Calculated properties

We ran DFT-LDA on the (101) face of tetragonal PtAu4Cu5 (P4/mmm) (film 11.0 angstroms in thickness) (remark: doubtful: it includes the strain energy of another functional's geometry) and found that its γ_surf is 2.15 J/m^2.